{"formula": "pristine GaAs(110)", "case": "surface As atom (bonded to H and 3 Ga; 0.4 Å below the adsorbate-free surface's top heavy atom) beside the adsorbed product of the step H2 → H* + H* (H2 dissociates at a bond to H), surface concentration Γ = 0.74 nm⁻²", "xc": "PBEsol ΔSCF on r2SCAN+rVV10 geometries", "remark": "its lab check passed, but had no case like this; its calibration, in a metal, may not carry over; the product may have lower forms", "As 3d5/2 core-level binding energy (CLBE, from the surface's pre-adsorption vacuum level, aligned to one measured peak) [eV]": 46.37}